When NbTaO5 (P21/m) (under +3.38% shear between [010] and [100]) is calculated with GGA-PBEsol, the electron band mass is 0.61 m₀.
We ran GGA-PBE on a 2D form of SnI2 and found that its electron band mass is 0.27 m₀.
When Sn5CdS6 (Pm) ((010) in-plane biaxial strain of -1.5%) is calculated with r2SCAN+rVV10, the electron band mass is 0.43 m₀.
We ran GGA-PBE on Ga3PAs2 (P3m1) and found that its electron band mass is 0.04 m₀.
We ran optB88-vdW on rocksalt CaS (Fm-3m) ((001) in-plane biaxial strain of -0.75%) (remark: doubtful) and found that its electron band mass is 0.42 m₀.
We ran SCAN on monoclinic NbAlO4 (fixed GaNbO4 cell) and found that its electron band mass is 1.58 m₀.
When a sheet of InS is calculated with GGA-PBE, the electron band mass is 0.24 m₀.
We ran GGA-PBE on RbAlO2 (Fd-3m) (+1.6% biaxial strain in the (111) plane) and found that its electron band mass is 0.39 m₀.
We ran optB88-vdW on PCl3 (R-3) (at 1 GPa) and found that its electron band mass is 1.61 m₀.
We ran PBE+D3(BJ) on BiSbSeTe2 (Cm) ((001) in-plane biaxial strain of +3%, no out-of-plane cell relaxation) (remark: doubtful: the gap is so narrow that the bands may be inverted) and found that its electron band mass is 0.32 m₀.
When AlScIn2O6 (R-3) is calculated with GGA-PBEsol, the electron band mass is 0.33 m₀.
When BiSeI (Pnma) (+1.6% uniaxial strain along [010], other dimensions held) is calculated with PBE+D3(BJ), the electron band mass is 0.27 m₀.